DFT results

1. HfSTe in P3m1, sheet, 1 layer: r²SCAN (remark: doubtful: it includes the strain energy of another functional's geometry) formation energy per atom -1.4 eV atom⁻¹
2. Ti6CrMn3Ir2 in Amm2: HSE06 formation energy per atom -0.3 eV atom⁻¹
3. AuRh<sub>2</sub>Y<sub>2</sub> in P4/mbm: OFR2 (remark: doubtful: it includes the strain energy of another functional's geometry) formation energy per atom -0.8 eV atom⁻¹
4. NbTaHf<sub>4</sub>Se<sub>6</sub>Te<sub>6</sub> in P1: rev-vdW-DF2 (remark: doubtful: it includes the strain energy of another functional's geometry) formation energy per atom -0.9 eV atom⁻¹
5. PtSn<sub>4</sub>S<sub>8</sub>Se<sub>2</sub> in Cm, ultrathin sheet, 1 layer: PET-MAD-S 1.6+D3(BJ) (machine-learned potential) formation energy per atom -0.5 eV atom⁻¹
6. Sn<sub>3</sub>Ni<sub>2</sub> in R-3c: r²SCAN formation energy per atom -0.1 eV atom⁻¹
7. PtIrLaSi<sub>2</sub> in P4/nmm: HSE06 (remark: doubtful: it includes the strain energy of another functional's geometry) formation energy per atom -1.3 eV atom⁻¹
8. Co<sub>2</sub>MoTi<sub>3</sub>SiGe<sub>2</sub> in Pm: r2SCAN+rVV10 formation energy per atom -0.6 eV atom⁻¹
9. MoCo3Si2Ge2 in P1: r²SCAN formation energy per atom -0.1 eV atom⁻¹
10. Cd<sub>2</sub>Zn<sub>4</sub>Ba<sub>5</sub> in Amm2: HSE06 (remark: doubtful: it includes the strain energy of another functional's geometry) formation energy per atom -0.2 eV atom⁻¹
11. CuRuMo<sub>2</sub> in P4mm: r²SCAN formation energy per atom 0.2 eV atom⁻¹
12. Sn<sub>4</sub>Fe<sub>4</sub>Ru<sub>3</sub>OsZr<sub>4</sub> in P-43m: AM05 (remark: doubtful: it includes the strain energy of another functional's geometry) formation energy per atom -0.4 eV atom⁻¹